According to rev-vdW-DF2, solid V(C10H21O)3O (C10H21O has SMILES CC(C)(C)C(C)([O-])C(C)(C)C) (molecular crystal, SG C2/c, 4 f.u./primitive cell, disordered structure treated as ordered) has an average V–O bond length of 1.730 angstrom, a shortest O···H contact between neighbouring molecules of 2.49 angstrom, a shortest C···H contact between neighbouring molecules of 2.79 angstrom and a shortest intermolecular d(H···H) of 2.24 angstrom.